DFT results

With r²SCAN on HSE06 geometries, we obtain for the silver–vacancy complex (Ag_{Zn}–v_{Zn}) in wurtzite ZnO (charge -2, spin 1/2, about Cs symmetry, nucleus: O with 3 Zn at 1.92 to 1.97 Å and 1 Ag at 2.07 Å, 2.07 Å from the atom with the most spin) (remark: in a test radical the isotropic part was over 25% off the all-electron value) an isotropic part of the ¹⁷O hyperfine tensor of -16.1 MHz and an anisotropic ¹⁷O hyperfine coupling constant b (A∥ = a + 2b) of -13.9 MHz. With HISS, we obtain for the sulfur–oxygen complex (S_{Si}–Oᵢ) in diamond cubic Si in Fd3̄m, cubic (spin magnetic moments of 0 and 1 μB in charge states +2 and +1, respectively) (remark: such values missed their lab check) a vertical PL energy, conduction band electron captured by the defect at q = +2 of 0.54 eV, a vertical defect-to-conduction-band transition energy, initial charge +1 of 1.11 eV, a vertical luminescence energy for valence-band hole capture, initial defect charge +1 of 0.31 eV and an E_abs for hole photoemission to the valence band from q = +2 (vertical) of 0.88 eV. Calculations on initially adsorbate-free 4H-SiC(112̄0) bearing 14.9 adsorbed HCl per nm² (A = 1.07 nm² per surface cell) with RPBE//r²SCAN+rVV10 (remark: a rebuilt layer, which a real surface needn't reach; r2SCAN+rVV10 missed its lab check on level shifts) yield a ΔE_vac vs. the unmodified surface (referenced to the potential deep in the slab) of 0.89 eV. Calculations on an O atom (in C4H10InO3; bonded to O and In; accepting an H bond from O) of the adsorbed product of the step O-InEt2* + O3 → O-InEt(OOOEt)* (earlier: InEt3 binds at O-H and loses Et as C2H6) on (101) surface of α-cristobalite SiO₂ with a single-silanol density of 4.9 nm⁻² (θ = 0.61 nm⁻²) with HSE06 ΔSCF on r²SCAN+rVV10 geometries (remark: its lab check passed, but had no case like this; the product may have lower forms) yield an O 1s core-level binding energy (CLBE, from the surface's pre-adsorption vacuum level, aligned to one measured peak) of 537.87 eV and an oxygen 1s core-electron binding energy shift (ΔCEBE) from the same level in the substrate of -0.09 eV. Calculations on a niobium-on-hafnium substitution (Nb_{Hf}) in monoclinic HfO₂ (charge 0, spin 1/2, about C1 symmetry, nucleus: O with 1 Nb at 2.16 Å and 3 Hf at 2.16 to 2.26 Å, 2.16 Å from the atom with the most spin) with PBEsol on HSE06 geometries yield an isotropic part of the ¹⁷O hyperfine tensor of 2.22 MHz, an anisotropic ¹⁷O hyperfine coupling constant b (A∥ = a + 2b) of -3.76 MHz, an electric quadrupole interaction constant eQV_zz/h of O-17 of -1.04 MHz and a spin density integrated over the atom's Voronoi cell of 0.036 electrons. Calculations on the reaction Si3H8(g) → SiH(SiH3)2* + H* (dissociative adsorption) at the two atoms of one dimer (bare Ge and bare Ge) on otherwise Cl-covered Ge(001)-2×1 (2.56 nm² cell) with transition-state theory on HSE06-D3(BJ)//r²SCAN+rVV10 with a ωB97M-V cluster correction (remark: r2SCAN+rVV10 missed its lab check on barriers) yield a decadic logarithm of the rate per available site in 1/s, from the gas phase over the barrier, at 1 Torr and 300 °C of 2.2, a decadic logarithm of the rate per available site in 1/s, from the gas phase over the barrier, at 1 Torr and 400 °C of 1.9, a decadic logarithm of the rate per available site in 1/s, from the gas phase over the barrier, at 1 Torr and 500 °C of 1.8, a log10[k(300 °C)/s⁻¹], starting from the adsorbed state of 6.4, a log10[k(400 °C)/s⁻¹], starting from the adsorbed state of 7.4 and a log10[k(500 °C)/s⁻¹], starting from the adsorbed state of 8.1. Calculations on interstitial H in amorphous InGaZnO4 of low density (5.53 g/cm³) (charge +1, as a hydroxyl whose O is bonded to In at 2.09 Å, In at 2.18 Å, with the next O 2.4 Å from H) with r²SCAN (remark: a learned potential made the glass; this method's wavenumbers just missed their lab check) yield an O-H stretching mode frequency (harmonic) of 3706 cm^-1, a length of the O–H bond of 0.968 Å and a net atomic charge of H from Bader analysis of 0.58 e. With HSE06 at r²SCAN's lattice, we obtain for the hydrogen–hydrogen complex (Hᵢ–Hᵢ) in zinc-blende GaP in F4̄3m, cubic (D_2d configuration, defect charge 0) a H-H bond distance at the defect in a 64-site cell with one k-point of 0.752 Å. Calculations on an O atom (bonded to 3 Ga; 3.68 Å from the defect) at an O vacancy (charge +2; the missing O was bonded to 3 Ga; nearest metals Ga at 1.9 Å, Ga at 2.2 Å, Ga at 2.6 Å, In at 2.8 Å and Ga at 3.1 Å) in a-InGaO (In:Ga = 1:2) with r²SCAN (remark: such values missed their lab check; a learned potential made the glass; includes a lasting rearrangement of the glass) yield a nuclear quadrupole coupling constant C_Q of ¹⁷O of 3.90 MHz and an asymmetry parameter of the nuclear quadrupole interaction of 0.75. With r²SCAN ΔSCF on HSE06 geometries, we obtain for a Zr atom (bonded to 5 O at 1.98 to 2.14 Å; 2.2 Å from the defect's centre; 1.0 Å into the amorphous ZrO2 from the interface) at an O vacancy (charge +2; 0.1 Å into the amorphous Al2O3 from the interface) in a stack of bilayer of a-ZrO₂ on top of a-Al₂O₃ (remark: atoms' shifts narrowly missed their lab check; one small model of the interface; includes a wider rearrangement of the stack; atoms move off their sites; the defect has rebonded away from its first site) a Zr 3d binding energy shift with respect to the same atom without the defect of 0.51 eV. With r²SCAN ΔSCF on r²SCAN+rVV10 geometries, we obtain for a Cl atom (in Cl5W; bonded to W; Cl-W 2.37 Å) of reacted WCl6 (split into Cl5W (on Co and Si) and Cl (on Si)) on Si-terminated bare CoSi₂(111) surface (outermost trilayer Si-Co-Si) (θ = 0.91 nm⁻²) (remark: not checked against measurements; other products may be lower; a charge-transfer final state, so the main line may lie higher) a Cl 2p3/2 BE shift (after adding the work function of the surface without adsorbates, reference: Cl attached to W in WCl₆ vapor) of -3.13 eV and a Cl 2p3/2 BE shift due to final-state effects, referenced to Cl bound to W in WCl₆ vapor (WF of the adsorbate-free surface added to the BE) of -1.93 eV. Calculations on H₂O₂-mediated In–O bond scission in the In₂O₃ model cluster In(OH)₂(H₂O)-OIn(OH)₂(H₂O) in water without cleavage of the etchant's O–O bond (microsolvated by 3 additional H2O, etchant at 1 M, associative route (new group binds the metal first), not the lowest identified) with ωB97M-V/C-PCM//B3LYP-D4 (remark: this method missed its lab check; the metal has fewer neighbors than in many solids, so may react far more easily than its film; the metal may hold too few waters; ωB97M-V's barriers on metals are below measured ones; forms with a further bridge, which can be much lower, were left out) yield a Gibbs free energy of activation ΔG‡ at 25 °C for the greatest climb from the reactants or any previously reached minimum of 44.4 kJ mol⁻¹.